First-principles data

Within PET-OMat-S (machine-learned potential), CsLaSi₄ (space group Pmmm, #47) is found to have a lowest q = 0 optical phonon frequency ν_opt (minus sign if imaginary) of 45.71 cm-1.

Within PET-OMat-S+D3(BJ) (machine-learned potential), GaAlSb2 (space group P3m1) (+1.5% uniaxial strain along [1-100], other dimensions held) is found to have a lowest q = 0 optical phonon frequency ν_opt (minus sign if imaginary) of 42.12 cm-1.

Li₃Ge (space group Fm-3m, #225) was studied in revPBE+D3(BJ), where its lowest q = 0 optical phonon frequency ν_opt (minus sign if imaginary) equals 268.3 cm-1.

WMoS2Se2 (space group P-6m2) (+1% biaxial strain in the (0001) plane, other dimensions held) was studied in GFN1-xTB (tight binding) (remark: doubtful: it relaxed to a cell whose proportions differ from the given one's by over 8%), where its lowest q = 0 optical phonon frequency ν_opt (minus sign if imaginary) equals 22.58 cm-1.